When a shorted capacitor of polar (Pca21) Hf0.5Zr0.5O2 (111) between Ru(0001) electrodes (6 cation planes thick, ordered alloy, hcp Ru strained to fit the film, abrupt single-domain model, polarization counted from cubic fluorite, polarized from bottom to top, with one added H atom just above cation plane 5 from the bottom (by its place in the cubic fluorite), one per 45 Å², neutral cell, planes counted from the interface that the polarization points away from) is calculated with r2SCAN+rVV10 (remark: not checked against measurements), the mean net Bader charge on the cations of cation layer 1 is 2.57 e, the mean net Bader charge on the cations of cation layer 2 is 2.67 e, the mean net Bader charge on the cations of cation layer 3 is 2.67 e, the mean net Bader charge on the cations of cation layer 4 is 2.67 e, the mean net Bader charge on the cations of cation layer 5 is 2.67 e and the mean net Bader charge on the cations of cation layer 6 is 2.46 e. When an O atom (bonded to 1 In, 1 Ga and 1 Zn; 3.39 Å from the defect) at interstitial H (charge -1; as a hydroxyl; nearest metals In at 2.6 Å, Zn at 2.6 Å, Ga at 2.7 Å, In at 2.7 Å and In at 2.7 Å) in InGaZnO4 (amorphous) is calculated with HSE06 on r2SCAN geometries (remark: such values missed their lab check; a learned potential made the glass; metals trap two of the electrons, and in HSE06 such forms are almost never as stable as charge +1), the electric quadrupole coupling constant C_Q of the O-17 nucleus is 5.24 MHz. When the reaction of Si(CH3)4 with H2O in water to give CH4 and Si(OH)(CH3)3 (1 M undissociated species in pure water, implicit solvent only) is calculated with ωB97M-V/C-PCM//B3LYP-D4 (remark: checked against only a few measurements), the free energy of reaction ΔG_r (T = 25 °C) is -106.6 kJ mol⁻¹. When (ethylcyclopentadienyl)(pyrrolyl)ruthenium adsorbed on a full inhibitor layer of bis(dimethylamino)dimethylsilane (bound by SiMe2(NMe2)2 + H* → SiC4H12N* + C2H7N; 2.1 per nm²), less one molecule per cell, on a-SiO2 with an OH site density of 4.1 sites/nm² (lateral cell area: 1.45 nm²) is calculated with optB88-vdW//r2SCAN+rVV10 (remark: not checked against measurements; one patch of a glass that a learned potential made; the reference layer relaxed to a lower form; the slab has a lower form), the molecular adsorption energy, E(surface + molecule) − E(surface) − E(molecule) is -1.37 eV. We ran r2SCAN on Os on C's site in C (space group Fd-3m) (in its lowest form at each charge) (remark: one charge would lose its carrier to a band) and found that its acceptor level (0/-1) above E_v is 4.53 eV, its pressure derivative of the (0/-1) level position above the valence-band maximum is 4 meV/GPa and its pressure derivative of the (0/-1) level depth below the conduction-band minimum is 1 meV/GPa. We ran r2SCAN on r2SCAN+rVV10 geometries on intact adsorbed acetylacetone (enol) on clean Si(100)-p(2×2) with buckled dimers (adsorbed at a surface density of 0.85 × 10¹⁴ per cm²) (remark: at best metastable, as a reacted form is lower) and found that its adsorbate-induced vacuum level shift relative to the adsorbate-free surface is -0.45 eV. We ran transition-state theory on r2SCAN+rVV10 on the reaction B-N + H2 → B-H + H-N of one molecule with one B-N bond in amorphous SiBCN (hydrogen content 8 at.%, cell composition Si28B24N54C8H10) (at one 1.4 Å bond picked as typical, with the attacked B bonded to 2 N and 1 C, and the leaving N to 1 H, 1 B and 1 Si at angles of 120° and 123° to the bond) (remark: not checked against measurements; the glass is a bond-switching model; the attacked bond doesn't fully break; no tunnelling or back reaction) and found that its log10 of the pre-exponential factor in s⁻¹ at 25 °C, including the zero-point contribution is 10.8, its log10 of the pre-exponential factor in s⁻¹ at 400 °C, including the zero-point contribution is 10.5 and its log10 of the pre-exponential factor in s⁻¹ at 900 °C, including the zero-point contribution is 10.3. When an O atom (bonded to 1 In, 1 Ga and 1 Zn; to 1 In, 2 Ga and 1 Zn without the defect; 2.27 Å from the defect) at an O vacancy (charge +2; the missing O was bonded to 1 Ga and 3 Zn; nearest metals Zn at 2.2 Å, Zn at 2.4 Å, Ga at 2.7 Å, Zn at 2.9 Å and In at 3.5 Å) in amorphous In-Ga-Zn oxide (In:Ga:Zn = 1:2:1) is calculated with r2SCAN (remark: such values missed their lab check; a learned potential made the glass), the electric quadrupole coupling constant C_Q of the O-17 nucleus is 4.82 MHz and the quadrupole asymmetry parameter η is 0.28. When (Lu, Nb) co-doped monoclinic ZrO2 (P21/c) with 6.25% Lu and 6.25% Nb on the cation sites (zero pressure, one Zr28Lu2Nb2O64 SQS) is calculated with PBEsol (remark: not checked against measurements), the average ion-clamped dielectric constant ε_∞ is 5.37. When Ta2B (space group I4/mcm) (r2SCAN structure) is calculated with LAK (remark: the lattice has imaginary phonons at 295 K in one or more functionals), the ballistic conductance per unit area across the (001) plane is 0.816 ×10¹⁵ S/m², the ballistic conductance per unit area across the (100) plane is 0.455 ×10¹⁵ S/m², the ballistic conductance per unit area across the (110) plane is 0.434 ×10¹⁵ S/m², the ballistic conductance per unit area across the (101) plane is 0.724 ×10¹⁵ S/m² and the ballistic conductance per unit area across the (111) plane is 0.659 ×10¹⁵ S/m². We ran ωB97M-V//ωB97X-D3(BJ) on the gas-phase reaction SiCl(CH3)3 + C6H5OH → Si(CH3)3(OC6H5) + HCl (second reactant: a molecular model of a phenolic hydroxyl; surface modeled: an oxidised carbon mask, or a resist) (remark: not checked against measurements) and found that its ΔH‡(298 K) relative to separated reactants on the singlet surface is 103.9 kJ mol⁻¹. We ran rev-vdW-DF2 on the reaction CH2CHCH2(a) → CH2CHCH(a) + H(a) on RhSi(011) in the MnP structure with Si termination (axes b < a < c) (remark: this method missed its lab check) and found that its activation barrier relative to the adsorbed reactant is 0.94 eV.